First-principles data

At the DFT (r2SCAN) level, KLiBeH4 (Pnma) (remark: the crystal is unstable) shows a decomposition energy per H2 released of 0.37 eV per molecule. At the PBEsol+DMFT at 600 K with a fixed double counting level, Ti3V2Si3 (P63/mcm) shows a DMFT magnetic-ion character of the band-edge states (lesser of the two edge values, 0 if there is no gap or a broad band defines it) of 0.00 %. According to DFT (r2SCAN), the (10-10) surface of nickeline (nickel arsenide) (P6_3/mmc, no. 194) (nonmagnetic calculation) has a vacuum work function of 4.93 eV. At the r2SCAN+rVV10 level, Ho5Al2Bi2 (Cmce) (remark: 4f moments left out; the magnetic order is undecided) shows a maximum local moment m_max of 0.08 μB, a magnetisation μ_0M of 0.03 T, an abs((N_↑ − N_↓)/(N_↑ + N_↓)) at E_F of 3 % and an energy gain of the FM state over the most stable alternative spin configuration of 2 meV per magnetic atom.